First-principles data

| compound | space group | system | theory | remark | result |
|---|---|---|---|---|---|
| K3OBr (100) | P4/mbm | 18.2 Å film | mBEEF | doubtful: it includes the strain energy of another functional's geometry | surface energy σ 0.29 J/m² |
| YGeS (101) | P4/nmm | 10.3 Å film | DFT-LDA | doubtful | average DOS within approximately ±0.2 eV of the Fermi level 0.217 states/eV per atom |